Task: estimate the DFT (r2SCAN) result for an O atom (bonded to 1 In, 1 Ga and 1 Zn; 2.83 Å from the defect) at an O vacancy holding one H (charge -1; as H on metal; the missing O was bonded to 3 Ga; nearest metals Ga at 1.4 Å, In at 2.1 Å, Zn at 2.4 Å, Ga at 3.3 Å and Ga at 3.4 Å) in a-In–Ga–Zn–O with cation ratio In:Ga:Zn = 1:3:2 (remark: not checked against measurements; a learned potential made the glass; metals trap two of the electrons, and in HSE06 such forms are almost never as stable as charge +1; without the cell's charged background, about 0.2 eV higher per unit of positive charge; with the core hole its sign may differ).
Answer: O 1s binding energy shift in the initial-state approximation, relative to the O mean in the pristine film -0.37 eV and initial-state O 1s core-level shift (CLS) from the same atom's binding energy in the pristine structure -0.20 eV

Q: What does transition-state theory on optB88-vdW//r²SCAN+rVV10 (no better than guessing on published processes) give for the initial uptake of bis(ethylcyclopentadienyl)ruthenium after the inhibitor pivalic acid (100 Pa; a full layer wherever it stays) on pristine Cu(111) against a methylated amorphous SiO2 model of SiOCH bearing 2.8 Si-CH3 and 1.4 OH groups per nm² (precursor partial pressure 10 Pa) (remark: r2SCAN+rVV10 missed its lab check on sticking probabilities; first steps on ideal surfaces, not a film's selectivity; one patch of a glass that a learned potential made; the slab may have a lower form; this approach missed its lab check on selectivity; uptake on Cu(111) is rough; uptake on SiOCH may be too high)?
A: The log10 uptake rate on Cu(111) minus log10 uptake rate on SiOCH at 150 °C is -0.1, the log10 uptake rate on Cu(111) minus log10 uptake rate on SiOCH at 250 °C is -1.0 and the log10 uptake rate on Cu(111) minus log10 uptake rate on SiOCH at 350 °C is -1.2.

Q: What does transition-state theory on ωB97M-V//r²SCAN+rVV10 give for tetrakis(dimethylamido)titanium adsorbed on amorphous Al2O3 with 7.2 OH per 100 Å² of surface (1.11 nm² periodic slab, gas held at 10 Pa) (remark: not checked against measurements; one patch of a glass that a learned potential made; the slab has a lower form)?
A: The log10 of the equilibrium fractional coverage by the intact molecule at 250 °C, ignoring reactions is -3.3.

Task: estimate the ωB97X-D3(BJ) result for gaseous FeH⁺ (quintet, cation of: iron monohydride).
Answer: net atomic charge of iron in the Hirshfeld scheme 1.01 e, net atomic charge of hydrogen in the Hirshfeld scheme -0.01 e, Hirshfeld atomic spin population of iron 3.91 and Hirshfeld atomic spin population of hydrogen 0.09

Task: estimate the ωB97M-V//ωB97X-D3(BJ) result for dissociative electron attachment to gas-phase IrO2F2 yielding F⁻ and IrO2F (remark: not checked against measurements).
Answer: 0 K thermochemical threshold energy -1.22 eV

Q: What does DFT (r2SCAN) give for the point defect Li_Al in LiAl in Fd-3m, No. 227?
A: The defect relaxation volume (108-site supercell) is -2.0 Å³ and the Bader charge on the Li antisite is 0.81 e.

Q: What does HSE06 on r²SCAN+rVV10 geometries give for yttrium and tantalum co-doped ZrO2, monoclinic P21/c polymorph, 3.12% and 3.12% of cation sites respectively (cell and ions relaxed to zero stress, single Zr30YTaO64 SQS cell) (remark: not checked against measurements)?
A: The calculated E_g (counting any defect levels) is 5.14 eV.

Task: estimate the transition-state theory with Eckart tunneling on ωB97M-V//ωB97X-D3(BJ) result for the gas-phase reaction Ru(TMM)(CO)2 + N2H4 → Ru(NH2)2(TMM)(CO)2 (tmm: trimethylenemethane) (remark: this method missed its lab check on rates; spin-contaminated; needs a change of spin, so may be far slower; may be far slower at low pressure; the pair may be trapped as a complex).
Answer: log10(k_∞/k_coll) at 100 °C on the singlet surface -31.4, log10(k_∞/k_coll) at 200 °C on the singlet surface -25.9, log10(k_∞/k_coll) at 300 °C on the singlet surface -22.2 and log10(k_∞/k_coll) at 400 °C on the singlet surface -19.6

Task: estimate the CCSD(T)//ωB97X-D3(BJ) result for the gas-phase ion-pair formation e⁻ + MgCl(OMe) → Mg(OMe)⁺ + Cl⁻ + e⁻ (remark: not checked against measurements).
Answer: 0 K thermochemical threshold energy 8.59 eV

Q: What does r²SCAN+rVV10 with spin–orbit coupling give for free-standing monolayer MoS2 (2H) under 2% biaxial compression (remark: such values missed their lab check)?
A: The valence band edge position relative to vacuum is -6.03 eV.

Task: estimate the HSE06 + Boltzmann transport with a constant mean free path result for D1a WNi4 (r²SCAN geometry) (remark: not checked against measurements).
Answer: transverse orbital magnetoresistance Δρ/ρ at Bλ = 100 T nm (averaged over three axes) 0.67 %, transverse orbital magnetoresistance Δρ/ρ at Bλ = 1000 T nm (averaged over three axes) 21 %, three-axis-averaged longitudinal orbital magnetoresistance at Bλ = 100 T·nm 0.43 % and three-axis-averaged longitudinal orbital magnetoresistance at Bλ = 1000 T·nm 18 %

Task: estimate the HSE06 on r²SCAN geometries result for an H atom (neighbours In at 1.98 Å (which has 5 O), In at 2.01 Å (5 O); nearest O at 2.44 and 2.48 Å) at interstitial H (charge -1; as H on metal; nearest metals In at 2.0 Å, In at 2.0 Å, In at 2.5 Å, In at 3.0 Å and Zn at 3.1 Å) in a-In–Ga–Zn–O with cation ratio In:Ga:Zn = 10:1:1 (remark: such values missed their lab check, which had only other elements; a learned potential made the glass; usually not the lowest form at this charge; the sign means little, as η is near 1).
Answer: ²H quadrupolar coupling constant (C_Q) 0.030 MHz and quadrupolar asymmetry 0.91

Task: estimate the r²SCAN on HSE06 geometries result for the V_Al–H_i pair in wurtzite AlN in P63mc, No. 186 (charge +1, spin 3/2, about Cs symmetry, nucleus: Al with 4 N at 1.87 to 1.88 Å, 1.88 Å from the atom with the most spin, mean of 2 alike, the lower in isotropic coupling's size of 2 such) (remark: a state with opposed spins is lower; the ground state is unsure; the isotropic part lacks core polarization).
Answer: ²⁷Al Fermi contact coupling A_iso -9.66 MHz and axial part b of the aluminum-27 hyperfine interaction (A∥ = A_iso + 2b) 0.33 MHz

Task: estimate the rev-vdW-DF2 with HSE06 band edges result for the point defect W_Y in trigonal YOF (μ_i = μ_i(pure element) for every species) (remark: not checked against measurements).
Answer: E_form (E_F at midgap) 7.13 eV and favored charge state for the Fermi level at the gap center 2 e

Q: What does r²SCAN+rVV10//rev-vdW-DF2 give for the reaction SiH4* + Br* → SiH3* + HBr* on Mo(110) precovered with 6.2 Br per nm² (1.12 nm² cell) (remark: the same calculation in rev-vdW-DF2 missed its lab check on clean surfaces' barriers; an adsorbed state may be short-lived; it may split as it lands; the barrier may be too high, as the path starts above the reactants' lowest state; only an estimate, as no saddle converged; further bonds break past the saddle)?
A: The activation energy relative to the separately adsorbed reactants is 2.32 eV.

Q: What does DFT-PBEsol give for the Ag impurity on the (0001) surface of Ru in P63/mmc, No. 194 (unreconstructed stepped (01-19) surface, terraces averaging 10.5 Å in width between alternating A- and B-type steps, substitutional Ag on an edge Ru site of the A-type step (close-packed, square microfacet), 1 Ag per 8.1 Å of step length)?
A: The height h above the ideal (unrelaxed) step edge is 0.18 Å, the lateral position relative to the bulk-terminated step edge (lower-terrace side positive) is 0.05 Å and the minimum Ag-Ru distance is 2.78 Å.

Q: What does HSE06 on r²SCAN geometries give for Mn on Ga's site at the P core of the 30° Shockley partial in GaP in F-43m (Burgers vector 1/6⟨112⟩, line along ⟨110⟩, glide plane (111), core structure: glide set, with its core atoms paired along the line, one defect per 15.4 Å of line) (remark: not checked against measurements)?
A: The most stable charge state at the dislocation core with the Fermi level at mid-gap is -1 e, the equilibrium charge state q in the bulk for E_F = E_VBM + E_g/2 is -1 e and the 0/-1 charge-state transition energy in the bulk crystal, away from the dislocation, referenced to the bulk valence band edge is 0.23 eV.

Task: estimate the PBEsol ΔSCF on r²SCAN+rVV10 geometries result for a Si atom (in a molecule with no bond to the surface; bonded to 3 O and C) of intact adsorbed SiPh(OMe)3 on a-SiO2 functionalized with OH at 4.1 groups/nm² (adsorbate coverage of 0.69 per nm²) (remark: not checked against measurements; one small patch, and a learned potential made the glass; the surface is metastable, as it has a lower form).
Answer: core-level Si 2p3/2 binding-energy shift (relative to Si bonded to 3 O and C in gaseous SiPh(OMe)3) 0.36 eV

Q: What does harmonic transition-state theory on rev-vdW-DF2 give for the reaction CHC* → C2* + H* on Co/Si-terminated CoSi(100) (remark: this method missed its lab check on barriers)?
A: The log10(k_1/s⁻¹), forward step, T = 200 °C is 5.3, the log10(k_1/s⁻¹), forward step, T = 300 °C is 6.6, the log10(k_1/s⁻¹), forward step, T = 400 °C is 7.5 and the log10 of the reverse rate coefficient in s⁻¹ per surface site at 300 °C, for unit coverages of the reacting species is 10.1.

Q: What does HSE06-D3//r²SCAN+rVV10 give for Ga(NMe2)3 adsorbed on amorphous InGaZnO4 with 6.9 OH per nm² (molecular adsorbate, areal density 0.86 nm⁻²) (remark: not checked against measurements; one small patch, and a learned potential made the glass; counts from the monomer, though the vapour can be largely dimers; the surface is metastable, as it has a lower form; a bond of the surface opens)?
A: The E_ad (negative values indicate attraction to the surface) is -2.78 eV.

Task: estimate the ωB97M-V//r²SCAN+rVV10 result for the reaction N-[C2H6ClSi]* + HfCl4 → N-HfCl3* + [C2H6ClSi]Cl at a full inhibitor layer of dichlorodimethylsilane (bound by SiMe2Cl2 + H* → SiC2H6Cl* + HCl; 2.6 per nm²), less one molecule per cell, on NH2/NH-terminated amorphous Si3N4 (4.3 NH2/nm², 4.3 NH/nm²) (surface cell area 1.16 nm²) (remark: not checked against measurements; an unconfirmed saddle; its edge-sharing tetrahedra may be unusually reactive; one patch of a glass that a learned potential made; the slab has a lower form).
Answer: apparent barrier (transition state vs. separated reactants) 1.52 eV and activation barrier from the adsorbed state 3.37 eV

Q: What does transition-state theory on r²SCAN+rVV10 give for dichlorobis(cyclopentadienyl)hafnium adsorbed on a full inhibitor layer of bis(dimethylamino)dimethylsilane (bound by SiMe2(NMe2)2 + H* → SiC4H12N* + C2H7N; 1.7 per nm²) on amorphous HfO2 with 6.7 OH per 100 Å² of surface (1.19 nm² periodic slab, gas held at 10 Pa) (remark: not checked against measurements; one patch of a glass that a learned potential made; with estimated vibrations)?
A: The log10 of the equilibrium fractional coverage by the intact molecule at 250 °C, ignoring reactions is -8.2.

Q: What does B2GP-PLYP-D3(BJ)//ωB97X-D3(BJ) give for the TiCl + Br⁺ + 2e⁻ channel in the electron ionization of gas-phase TiClBr (remark: not checked against measurements)?
A: The 0 K thermochemical threshold energy is 16.11 eV.

Task: estimate the RPBE + defect scattering theory result for off-center N on the Si site in ZrSi2 in Cmcm, No. 63 (Si (4c), 1NN: Si, 2.39 Å) (remark: not checked against measurements).
Answer: Δρ_0,avg/c in the dilute limit 28.8 μΩ cm per at.%